Computed values

In3Se2S, atomically thin sheet by PBEsol+D3(BJ) (remark: doubtful) → E_vac − E_CBM 4.5 eV
La3Sc (P63/mmc), (0001) surface, 5.7 Å film by LDA → vacuum work function 3.6 eV